Calculated properties

amorphous SiO2 with 4.1 OH per nm², tris(cyclopentadienyl)lanthanum adsorbed, 1.45 nm² cell, gas at 10 Pa | transition-state theory on HSE06-D3(BJ)//r2SCAN+rVV10 (remark: not checked against measurements; one patch of a glass that a learned potential made; the slab has a lower form) | common logarithm of the fraction of sites occupied by the intact molecule at equilibrium at 250 °C, disregarding reactions: -0.1